First-principles data

[DFT (LDA)] Cd2SeTe(11-20) surface (P3m1, trigonal), 8.8 Å thick layer: ionization energy = 5.7 eV
[vdW-DF-cx] N-melilite La2Si3N4O3(100) surface, 3.9 Å thick layer (remark: doubtful: it includes the strain energy of another functional's geometry): specific surface energy = 1.9 J/m²